At the r2SCAN level, hexagonal LiYRh₄ (space group P6₃mc) shows an E_f of -0.5 eV/atom.

At the r2SCAN+rVV10 level, Cd(NO3)Br (space group Pc) shows an E_f of -0.7 eV/atom.